Crystal	Space group	Case	Functional	Remark	Result
Ta2N	P-31m	dissolved Ga, rich limits set by the pure elements or spontaneous vacancies, ignoring other compounds	PBEsol on r2SCAN geometries	the same calculation in r2SCAN missed its lab check	equilibrium activation energy for diffusion by the Ta vacancy mechanism, relative to its most stable site (Ta-rich limit) 6.05 eV; N-rich equilibrium activation enthalpy of diffusion via V_Ta, with its most stable site as the zero of energy 4.46 eV
trigonal tantalum hemicarbide	#164	V in solid solution, Δμ_i ≤ 0 and vacancy E_f ≥ 0 as the only bounds on the rich limits, no limits from other compounds	optB86b-vdW on r2SCAN geometries	the same calculation in r2SCAN missed its lab check	equilibrium activation energy for diffusion by the Ta vacancy mechanism, relative to its most stable site (Ta-rich limit) 8.51 eV; C-rich equilibrium activation enthalpy of diffusion via V_Ta, with its most stable site as the zero of energy 7.52 eV
hexagonal tantalum nitride	#187	Cd in solid solution, Δμ_i ≤ 0 and vacancy E_f ≥ 0 as the only bounds on the rich limits, no limits from other compounds	PBEsol on r2SCAN geometries	the same calculation in r2SCAN missed its lab check; a structure wasn't relaxed in its final electronic state	equilibrium activation energy for diffusion by the Ta vacancy mechanism, relative to its most stable site (Ta-rich limit) 6.55 eV; N-rich equilibrium activation enthalpy of diffusion via V_Ta, with its most stable site as the zero of energy 3.88 eV